Simulation summary

According to detailed balance with unit sticking on rev-vdW-DF2, SiF2I2 adsorbed on Si-terminated tetragonal MoSi2(112) (remark: this method missed its lab check on binding energies) has a log10(kd/s⁻¹) for desorption at 200 °C of 11.8, a log10(kd/s⁻¹) for desorption at 300 °C of 12.6 and a log10(kd/s⁻¹) for desorption at 400 °C of 13.2.